Simulation summary

Q: What does rev-vdW-DF2 give for Co(PF2) adsorbed on Al/Co-terminated CoAl(110) (remark: this method missed its lab check)?
A: The formation energy relative to Co(s), HF(g), PH3(g) and H2(g) is -1.34 eV.

Task: estimate the DFT (PBEsol) result for O atoms dispersed at random in the lattice interstices of ruthenium monoaluminide (space group No. 221) (6.1 for every 100 atomic sites of the perfect crystal).
Answer: typical nearest-neighbour O–O separation 3.93 Å, typical separation of O from its nearest Al neighbour 1.82 Å, typical separation of O from its nearest Ru neighbour 2.14 Å, typical nearest-neighbour Al–Al separation 2.90 Å, typical separation of Al from its nearest Ru neighbour 2.56 Å and typical nearest-neighbour Ru–Ru separation 2.94 Å

Task: estimate the RPBE//rev-vdW-DF2 result for the loss of one H atom from adsorbed CH2CHCH2 to the Ir(111) surface, leaving CH2CCH2* and H* (remark: not checked against measurements).
Answer: ΔrE for separately adsorbed species 0.02 eV

Q: What does r²SCAN+rVV10 on rescaled rev-vdW-DF2 geometries give for a substitutional W impurity at a lattice site 0.7 Å beneath the (111) surface of Mo (remark: the same calculation in rev-vdW-DF2 missed its lab check on pure metals)?
A: The E_f(W_Mo) with respect to solid W and Mo is 0.13 eV and the ΔE_seg (this site minus the equivalent site at 5.2 Å depth) is 0.11 eV.

Task: estimate the RPBE//rev-vdW-DF2 result for a cod adlayer on Rh(111) (1.57 nm² cell, cod: 1,5-cyclooctadiene) (remark: not checked against measurements; the surface itself rearranges; at best metastable in rev-vdW-DF2; a forced packing, past saturation).
Answer: mean adsorption energy (per adsorbate, negative for favorable adsorption) at a surface density of 5.1 nm⁻² 4.13 eV

Task: estimate the rev-vdW-DF2 result for the band of the rock of NH2 bonded to Si (the 2nd highest in wavenumber of 3 such; one mode per cell) at the reacting site after the step N-H* + Hf(NMe2)4 → N-Hf(NMe2)3* + HNMe2 on β-Si3N4(0001) surface terminated with 6.0 NH2 and 6.0 NH per nm² (cell area 1.5 nm²) (remark: such values missed their lab check in r2SCAN+rVV10; the product may have lower forms; less sure, as it couples to atoms that were held).
Answer: band position (harmonic approximation) 838 cm⁻¹

Task: estimate the DFT (PBEsol) result for GaN (wurtzite), Mg content 8.33% and Hf content 8.33% of cation sites (zero external stress, random alloy modelled by one Ga40Mg4Hf4N48 SQS) (remark: not checked against measurements).
Answer: static dielectric constant in the c-plane, strain-clamped 10.48 and κ33 (static, fixed strain) 12.68

Q: What does r²SCAN on PBEsol geometries give for N atoms dispersed at random in the lattice interstices of copper dialuminide (space group No. 140) (11.9 for every 100 atomic sites of the perfect crystal) (remark: a cell changed shape, which a film might not allow)?
A: The rough proportion of the projected density of states (PDOS) at the Fermi energy due to copper is 53 %, the rough proportion of the projected density of states (PDOS) at the Fermi energy due to aluminum is 37 % and the rough proportion of the projected density of states (PDOS) at the Fermi energy due to nitrogen is 10 %.

Task: estimate the harmonic transition-state theory on r²SCAN+rVV10//rev-vdW-DF2 result for the reaction Rh(CH3CH(CH2)CH3)Cl2* → RhCl2* + CH3CH(CH2)CH3* on Al/Rh-terminated RhAl(110) (remark: the same calculation in rev-vdW-DF2 missed its lab check on barriers).
Answer: log10 kf(200 °C) in s⁻¹ 4.9, log10 kf(300 °C) in s⁻¹ 6.3, log10 kf(400 °C) in s⁻¹ 7.3 and log₁₀(k_−1/s⁻¹), reverse step, per site with θ = 1 for each reacting adsorbate, T = 300 °C 4.2

Q: What does rev-vdW-DF2//r²SCAN+rVV10 give for the etch step (*O)GeF3 + HF(g) → *OH + GeF4(g) (HF breaking the last Ge-O back bond; once the site has reacted with 2 HF; Ge in place of the reacting Si atom; the site also has a dative bond to *OH) on α-cristobalite SiO2 cut along the (101) plane and hydroxylated to 4.9 Q³ Si–OH groups per nm² (1.63 nm² surface cell) (remark: not checked against measurements; the reference surface relaxed to a lower form)?
A: The binding energy of the reactant to the surface (negative if bound) is -0.50 eV, the E_rxn (non-interacting products minus non-interacting reactants) is 0.15 eV and the E(separated products) − E(separated reactants) at the best site found is 0.11 eV.

Task: estimate the r²SCAN + Boltzmann transport with a constant mean free path result for LiGe (space group I41/amd) (r2SCAN structure) (remark: this method missed its lab check).
Answer: low-field ordinary Hall constant at 295 K for a field applied along the a direction (positive if hole-like) 5.76 ×10⁻¹⁰ m³/C, initial slope dρ_H/dB of the ordinary Hall resistivity at 295 K for B ∥ c (negative if electron-like) 1.07 ×10⁻¹⁰ m³/C and direction-averaged ordinary low-field Hall coefficient RH at 295 K (negative for electrons) 4.20 ×10⁻¹⁰ m³/C

Q: What does HSE06 ΔSCF give for an N atom (bonded to 1 H at 1.01 Å and 3 Ga at 1.95 to 1.98 Å; 1.1 Å into the GaN from the interface at the N face (000-1) of GaN) in a stack of GaN(0001) with an overlayer of HfO2 (remark: atoms' shifts narrowly missed their lab check; one small model of the interface)?
A: The EB − ⟨EB⟩ for N 1s (average taken inside the GaN) is 0.74 eV.